Calculated properties

Crystal & Space group & Case & Functional & Calculated Eg^dir [eV] \\
\hline
GeSi2N4 & Imma & [010], [001] shear strain component = +3.38% & WC & 1.718 \\